Relaxed structures from a DFT study of Ga on Al's site next to interstitial N in AlN (P63mc)

They can include metastable forms, forms that only their symmetry keeps from distorting, and reference structures, such as a clean host or a free molecule. Many lattices were held, and may come from another functional. Learned potentials proposed many of the starting structures, and made any amorphous part.

A supercell with the defect (79 Al, 1 Ga and 81 N atoms, charge +2, net moment 1 μB), relaxed in HSE06:
161
Lattice="-12.4285 0 0 6.2142 -5.3817 9.9579 -1.5536 13.4542 0" pbc="T T T"
Al -9.31 1.81 0.017
Al -6.189 1.823 0.001
Al -3.109 1.793 0.001
Al -10.872 4.486 0
Al -4.657 4.493 0.016
Al -6.209 7.17 0.013
Al -3.115 7.175 0.014
Al -7.759 9.857 0.006
Al -1.553 9.851 0.007
Al -6.178 12.554 0
Al -10.851 9.56 0.14
Ga -12.765 12.762 0.139
Al -9.05 12.7 0.18
N -4.656 -0.902 1.9
N -1.535 -0.905 1.889
N -9.319 1.786 1.91
N -6.214 1.784 1.898
N -3.101 1.78 1.897
N 0.012 1.784 1.893
N -10.876 4.482 1.898
N -7.774 4.472 1.89
N -4.66 4.488 1.933
N -1.548 4.477 1.894
N -9.329 7.178 1.888
N -6.214 7.173 1.932
N -3.113 7.173 1.931
N 0 7.18 1.892
N -7.779 9.876 1.9
N -4.656 9.876 1.888
N -1.541 9.87 1.9
N -10.863 -0.9 1.967
N -7.736 -0.878 1.991
N -10.874 9.838 1.963
Al -10.865 0.93 2.546
Al -7.764 0.93 2.549
Al -4.656 0.895 2.496
Al -1.547 0.893 2.493
Al -9.327 3.59 2.494
Al -6.225 3.58 2.476
Al -3.092 3.574 2.475
Al 0.003 3.587 2.493
Al -10.879 6.274 2.487
Al -7.788 6.262 2.463
Al -4.663 6.277 2.514
Al -1.543 6.266 2.473
Al -9.297 8.951 2.532
Al -6.212 8.991 2.464
Al -3.108 8.983 2.474
Al -0.019 8.952 2.535
Al -10.85 11.647 2.537
Al -1.57 11.638 2.542
Al -7.734 11.65 2.546
Al -4.652 11.663 2.495
N -7.814 6.262 4.349
N -9.322 -1.796 4.413
N -6.211 -1.784 4.421
N -3.101 -1.785 4.391
N 0.004 -1.793 4.417
N -7.775 0.905 4.426
N -4.662 0.898 4.395
N -1.544 0.889 4.39
N 1.555 0.898 4.419
N -9.33 3.582 4.391
N -6.237 3.567 4.369
N -3.087 3.567 4.37
N 0 3.579 4.391
N -1.534 6.266 4.367
N 1.542 6.274 4.386
N -9.32 8.969 4.412
N -6.224 9.016 4.352
N -3.101 8.998 4.367
N -0.009 8.966 4.417
N -4.675 6.282 4.503
Al -4.662 4.395 4.901
Al -6.319 7.232 4.857
Al -3.039 7.216 4.894
Al -7.77 -0.891 5.003
Al -4.652 -0.891 4.993
Al -1.553 -0.895 4.997
Al 1.556 -0.894 5.009
Al -9.326 1.801 5.009
Al -6.216 1.784 4.995
Al -3.097 1.777 4.977
Al -0.003 1.793 4.996
Al -7.78 4.476 4.965
Al -1.548 4.476 4.973
Al 1.548 4.479 4.98
Al -9.346 7.169 4.977
Al 0.003 7.168 4.985
Al -7.776 9.882 4.992
Al -4.66 9.878 4.968
Al -1.553 9.873 5.005
Al 1.549 9.863 5.001
N -6.318 7.228 6.733
N -4.666 4.452 6.807
Al -4.722 6.301 6.771
N -3.084 7.189 6.799
N -6.23 -3.572 6.883
N -3.108 -3.597 6.873
N -0.008 -3.59 6.899
N 3.099 -3.586 6.894
N -7.777 -0.892 6.895
N -4.657 -0.898 6.887
N -1.554 -0.901 6.891
N 1.552 -0.895 6.899
N -6.215 1.793 6.893
N -3.104 1.789 6.879
N -0.002 1.792 6.892
N 3.101 1.798 6.9
N -7.768 4.484 6.871
N -1.559 4.485 6.88
N 1.549 4.479 6.883
N -9.348 7.177 6.873
N -0.011 7.172 6.882
Al -6.215 3.589 7.45
Al -3.11 3.583 7.444
Al -7.792 6.284 7.408
Al -1.56 6.277 7.449
Al -6.232 8.982 7.416
Al -6.219 -1.779 7.465
Al -3.108 -1.797 7.469
Al 0.001 -1.791 7.478
Al 3.102 -1.792 7.484
Al -7.776 0.901 7.475
Al -4.658 0.895 7.467
Al -1.55 0.893 7.473
Al 1.551 0.899 7.485
Al -0.003 3.583 7.473
Al 3.104 3.588 7.473
Al 1.54 6.272 7.456
Al -3.114 8.963 7.462
Al -0.004 8.967 7.471
Al 3.098 8.972 7.462
N -4.721 6.587 8.694
N -4.672 -4.411 9.332
N -7.812 6.255 9.324
N -1.543 -4.485 9.381
N 1.554 -4.493 9.375
N 4.666 -4.489 9.37
N -6.221 -1.764 9.364
N -3.105 -1.798 9.37
N 0.009 -1.786 9.379
N 3.102 -1.795 9.385
N -4.658 0.899 9.37
N -1.537 0.883 9.376
N 1.554 0.899 9.389
N 4.646 0.9 9.378
N -6.207 3.583 9.365
N -3.084 3.551 9.357
N -0.001 3.583 9.38
N 3.114 3.587 9.378
N -1.535 6.279 9.366
N 1.547 6.265 9.356
N -4.325 6.062 9.679
Al 3.054 7.172 9.949
Al -6.25 -3.524 9.953
Al -1.55 -0.907 9.954
Al 4.651 -0.891 9.956
Al -3.084 1.748 9.951
Al -6.23 1.761 9.952
Al 1.556 4.477 9.952
